First-principles data

## amorphous oxide with a metal composition of In:Ga:Zn = 2:3:1, Ga atom (bonded to 4 O at 1.82 to 1.89 Å) (the higher in coupling of 2 such), defect-free, quenched sample 7
HSE06 on r2SCAN geometries results
remark: such values missed their lab check; a learned potential made the glass
⁷¹Ga C_Q: 18.1 MHz